DFT results

crystal	space group	method	result
YSc$_{5}$Ni$_{2}$	Amm2	PBE	magnetic moment 0.00 μB/atom
NaLaAu$_{4}$O$_{8}$	I-4	r2SCAN	formation energy -1.13 eV/atom
sodium periodate	P2$_{1}$/c	r2SCAN	magnetic moment 0.00 μB/atom
Gd$_{2}$Ru$_{3}$Ir$_{2}$Ga$_{9}$	I4/mmm	r2SCAN	largest atomic moment 7.09 μB; magnetisation 0.73 T; size of the spin polarisation at Fermi level 56 %; lead of parallel spins over the best other order 2 meV per magnetic atom
HfTi$_{2}$B$_{6}$	P6/mmm	PBEsol, at 300 K with vibrations	volume at 300 K with vibrations by PBEsol 8.92 Å³ per atom
NiMnF$_{6}$	R-3	r2SCAN+U	lead of parallel spins with both orders on one structure 5.8 meV per magnetic atom; change of the lead of parallel spins for each 1% more volume 0.69 meV per magnetic atom; excess volume of parallel spins over the opposed order 0.65 %; size of the moments with parallel spins over that in the opposed order 1.01
LaBC$_{5}$	I4$_{1}$md	r2SCAN	formation energy -0.13 eV/atom
InTaF$_{6}$	R-3	r2SCAN+U	volume 16.3 Å³/atom